crystal, space group, method, "E_mix (ref. LiH4PCO3 and LiH4AsCO3, both P21/c) [meV/atom]"
Li2H8AsPC2O6, "P2_1, No. 4", r2SCAN+rVV10, 0.733